DFT results

DFT-HSE06 gives NiPdO2 (space group R-3m, #166) (remark: doubtful: the run may have ended in a false, metastable or unconverged electronic or spin state) an electronic density of states near the Fermi level (within about 0.2 eV) of 0.454 states/eV per atom and a mean carrier speed at the Fermi energy of 3.685 10⁵ m/s.

r2SCAN+rVV10 gives Al2Co (space group Fm-3m, #225) (constrained to the PtAl2 lattice) an electronic density of states near the Fermi level (within about 0.2 eV) of 0.703 states/eV per atom, a mean carrier speed at the Fermi energy of 5.279 10⁵ m/s and a maximum local spin moment of 0.001 μ_B.

MACE-MPA-0 (machine-learned potential) predicts that ordered Sc0.25Ga0.5Al0.25N (space group P2/m, #10) has a lowest ω_opt(Γ) (< 0 if imaginary) of 87.04 cm-1.

DFT-HSE06 gives ordered Ga0.4Sc0.6N (space group C2/m, #12) an E_f of -1.2 eV/atom.

r2SCAN+SOC predicts that Ga3RuCaLi (space group R3m, #160) has a mean atomic volume of 18 Å3/atom.

Stillinger-Weber (force field) predicts that ordered Hg0.25Zn0.75Se0.25Te0.75 (space group Pmm2, #25) (+1.12% shear deformation between [100] and [010]) has a strain-induced change in total energy of 0.184 meV atom⁻¹ and a shearing stress of 0.186 GPa.

DFT (LDA) predicts that Ru2SrGeAs (space group I4mm, #107) has a mean atomic volume of 18 Å3/atom.

MACE-MPA-0 (machine-learned potential) predicts that ZrCdSeO6 (space group P312, #149) (remark: without LO-TO splitting) has a top zone-centre optical mode of 629 cm-1.